DFT results

compound & symmetry & theory & result \\
\hline
Ag1 Nb4 P2 S20 & C2/c & r2SCAN+rVV10 & average Bader volume per Ag atom 25.4 Å^3; average Bader volume per Nb atom 12.0 Å^3; average Bader volume per P atom 9.5 Å^3; average Bader volume per S atom 25.5 Å^3 \\
K4Rh3IrSe8 & R-3m & DFT (r2SCAN) & average Bader volume per K atom 20.7 Å^3; average Bader volume per Rh atom 16.5 Å^3; average Bader volume per Ir atom 18.6 Å^3; average Bader volume per Se atom 26.8 Å^3 \\
K2 S1 Te2 Tl2 & C2/m & r2SCAN+rVV10 & average Bader volume per K atom 23.6 Å^3; average Bader volume per Tl atom 32.4 Å^3; average Bader volume per Te atom 52.1 Å^3; average Bader volume per S atom 34.6 Å^3 \\
C14H14F3NO2 & P-1 & r2SCAN+rVV10 & average Bader volume per C atom 8.7 Å^3; average Bader volume per H atom 6.2 Å^3; average Bader volume per O atom 16.8 Å^3; average Bader volume per N atom 10.4 Å^3; average Bader volume per F atom 15.0 Å^3 \\
Ac1 Ni1 Zn2 & Cmcm & DFT (r2SCAN) & average Bader volume per Ac atom 26.4 Å^3; average Bader volume per Ni atom 16.5 Å^3; average Bader volume per Zn atom 18.5 Å^3 \\
Sr4SbNTe & Cmcm & r2SCAN+rVV10 & average Bader volume per Sr atom 20.5 Å^3; average Bader volume per Sb atom 59.6 Å^3; average Bader volume per N atom 20.1 Å^3; average Bader volume per Te atom 54.9 Å^3 \\
Co1 Li8 O6 & P63cm & r2SCAN+U & average Bader volume per Li atom 3.0 Å^3; average Bader volume per Co atom 9.0 Å^3; average Bader volume per O atom 17.7 Å^3 \\
Er1 O4 Ta1 & P2/c & DFT (r2SCAN) & average Bader volume per Er atom 12.1 Å^3; average Bader volume per Ta atom 9.3 Å^3; average Bader volume per O atom 12.6 Å^3 \\
Fe1 Mg1 Rh4 Zn2 & P4/mmm & DFT (r2SCAN) & average Bader volume per Mg atom 4.9 Å^3; average Bader volume per Fe atom 10.1 Å^3; average Bader volume per Rh atom 17.9 Å^3; average Bader volume per Zn atom 11.0 Å^3 \\
Li2 O4 Sn1 Zn1 & Pc & DFT (r2SCAN) & average Bader volume per Li atom 3.0 Å^3; average Bader volume per Zn atom 10.8 Å^3; average Bader volume per Sn atom 13.0 Å^3; average Bader volume per O atom 16.1 Å^3 \\
pyrite CuS2 & - & r2SCAN+rVV10 & average Bader volume per Cu atom 10.9 Å^3; average Bader volume per S atom 18.4 Å^3 \\
Co2 Ga3 Ru1 & P4/mmm & DFT (r2SCAN) & average Bader volume per Co atom 12.2 Å^3; average Bader volume per Ru atom 15.8 Å^3; average Bader volume per Ga atom 11.3 Å^3 \\
BiNi2Te3 & P-3m1 & r2SCAN+rVV10 & average Bader volume per Bi atom 26.8 Å^3; average Bader volume per Ni atom 13.1 Å^3; average Bader volume per Te atom 28.5 Å^3 \\
S8 V9 & P1 & DFT (r2SCAN) & average Bader volume per V atom 10.7 Å^3; average Bader volume per S atom 23.1 Å^3 \\
Au1 La1 O3 Sr1 & Cmcm & DFT (r2SCAN) & average Bader volume per Sr atom 19.0 Å^3; average Bader volume per La atom 18.7 Å^3; average Bader volume per Au atom 27.2 Å^3; average Bader volume per O atom 16.5 Å^3 \\
Al2 Ge2 Y3 & Immm & DFT (r2SCAN) & average Bader volume per Y atom 17.5 Å^3; average Bader volume per Al atom 17.1 Å^3; average Bader volume per Ge atom 33.9 Å^3 \\